With DFT-HSE06, we obtain for ThPI (#166) a calculated energy band gap of 1.79 eV. Calculations on the barium indium tantalum oxide Ba₈In₅Ta₅O₂₇ (#164) with DFT-r2SCAN yield a net magnetic moment μ of 0.00 μB/atom. With DFT-r2SCAN, we obtain for the (101̄) surface plane of BeGe₂₀Si₁₀N₄₀ (#6) (remark: may be polar) a surface energy per unit area of 2.08 J/m2. With DFT-PBEsol, we obtain for the nickel rhodium aluminum oxide NiRh₃Al₅O (#115) a formation energy from the elements of -1.20 eV atom⁻¹. Calculations on AgZn₃Pd(PO₄)₃ (#15) with G0W0 with spin-orbit coupling yield a calculated energy band gap of 3.47 eV. Calculations on CsGaO2 (I-42d) with r²SCAN+rVV10 yield a rigidity modulus of 32 GPa and a Young modulus of 84 GPa. Calculations on the (101̄4) surface plane of scandium titanium carbide ScTiC₂ (#166) with DFT-r2SCAN (remark: on (10−14), with the saddle 0.02 eV below the gas) yield a r2SCAN E_act for surface dissociation of NH₃ (gas-phase initial state) of 0.00 eV. With DFT-HSE06, we obtain for Ti(PO₃NH₃)(PO₄) (#143) a calculated energy band gap of 4.88 eV. Calculations on SrLaCrGeO₆ (#216) with r²SCAN+rVV10 yield a mean atomic volume of 11.3 Å3/atom. With r²SCAN+rVV10, we obtain for the mercury germanide Hg₃Ge₁₇ (#227) a density ρ of 6.77 g cm⁻³, a decomposition energy (negative if stable) of 45 meV/atom and an atomization energy per atom of 3.52 eV atom⁻¹. With DFT-r2SCAN, we obtain for Sr2Al2Ge3 (C2/m) a density ρ of 4.23 g cm⁻³, a decomposition energy (negative if stable) of 29 meV/atom, an atomization energy per atom of 3.73 eV atom⁻¹ and an electronic DOS g(E_F) of 0.33 per eV per atom. Calculations on Hf18Si19 (P-4m2) with DFT (LDA) yield a formation energy from the elements of -0.84 eV atom⁻¹.